Calculated properties

compound, symmetry, method, remark, E_f [eV atom⁻¹]
HfSn2GeO8, "Cmmm, #65", LAK, doubtful: it includes the strain energy of another functional's geometry, -2.42
Cs2MgCrH6, "P-3m1, #164", SevenNet-l3i5 (machine-learned potential), -, -0.20